First-principles data

transition-state theory on optB88-vdW//r2SCAN+rVV10 (no better than guessing on published processes) predicts that the initial uptake of bis(cyclopentadienyl)dimethylhafnium after the inhibitor 3-hexyne (100 Pa; a layer with a one-molecule gap in each cell wherever it stays) on clean W(110) vs. amorphous SiO2 with 4.1 OH/nm² (under 10 Pa of precursor) (remark: r2SCAN+rVV10 missed its lab check on sticking probabilities; first steps on ideal surfaces, not a film's selectivity; one patch of a glass that a learned potential made; the slab has a lower form; this approach missed its lab check on selectivity; uptake on W(110) is rough) has a log10 of the uptake rate on W(110) over that on SiO2 (150 °C) of -33.5 and a log10 of the uptake rate on W(110) over that on SiO2 (250 °C) of -28.6.